Computed values

Ca₂Cu₃Ga₄Zn in #115
functional: DFT (r2SCAN)
resistivity times mean free path along worst axis: 14.5 ×10⁻¹⁶ Ω m²

Eu₃O₁₀Os₂ in #12
functional: DFT (r2SCAN)
resistivity times mean free path along worst axis: 79.6 ×10⁻¹⁶ Ω m²
spin polarisation of current: 99 %

O₅PV₂ in #141
functional: r2SCAN+U
resistivity times mean free path along worst axis: 542 ×10⁻¹⁶ Ω m²
spin polarisation of current: 100 %

MgSn₃Sr₂Zn₄ in #115
functional: DFT (r2SCAN)
resistivity times mean free path along worst axis: 98.5 ×10⁻¹⁶ Ω m²